{"formula": "monoclinic HfGeN2O", "sg": "No. 9", "case": "(001) in-plane biaxial strain of -1.5%", "xc": "PET-MAD-S 1.6+D3(BJ) (machine-learned potential)", "volume [Å³/atom]": 16.4}
{"formula": "cubic AuSbAs", "sg": "No. 198", "case": "pressurized to 1 GPa", "xc": "N12", "volume [Å³/atom]": 22.0}